{"compound": "AlSrGeH", "space_group": "#156", "system": "(11-20) face, 4.2 Å thick", "method": "GGA-PBEsol", "ionization potential [eV]": 3.74}
{"compound": "Sb4Se3Te3", "space_group": "#8", "system": "sheet, 1L", "method": "DFT-LDA", "remark": "doubtful", "ionization potential [eV]": 5.52}